Simulation summary

| Compound | Case | Theory | Remark | Result |
|---|---|---|---|---|
| α-cristobalite SiO₂(101) with 4.9 Q³ silanols/nm² | surface O atom (bonded to Si, and to Hf of the adsorbate; 0.3 Å below the adsorbate-free surface's top heavy atom) beside the adsorbed product of the step O-Hf(NEtMe)3* + H2 → O-HfH(NEtMe)2* + HNEtMe (earlier: Hf(NEtMe)4 binds at O-H and loses NEtMe as HNEtMe), coverage 0.61 per nm² | r2SCAN+rVV10 | the product may have lower forms | bond length O-Si 1.59 Å; bond length O-Hf (to the adsorbate) 1.96 Å |
| Si₀.₅Ge₀.₅(100) with all dimers as OH–Si–Ge–H, alternating in orientation along the row | surface O atom (bonded to Si, and to Hf of the adsorbate; level with the adsorbate-free surface's top heavy atom) beside the adsorbed product of the step O-H* + Hf(NMe2)4 → O-Hf(NMe2)3* + HNMe2, coverage 0.82 per nm² | r2SCAN+rVV10 | one random arrangement of the alloy; the product may have lower forms | bond length O-Si 1.62 Å; bond length O-Hf (to the adsorbate) 1.98 Å |
| OH/H-terminated Si(100)-(2×1) (one of each per dimer, all OH on the same side of the dimer row) | surface O atom (bonded to Si, and to Al of the adsorbate; level with the adsorbate-free surface's top heavy atom; one of 2 alike) beside the adsorbed product of the step O-H* + O-AlCl2* → (O)2AlCl* + HCl (earlier: AlCl3 monomer binds at O-H and loses Cl as HCl), coverage 0.85 per nm² | r2SCAN+rVV10 | the product may have lower forms | bond length O-Si 1.66 Å; bond length O-Al (to the adsorbate) 1.69 Å |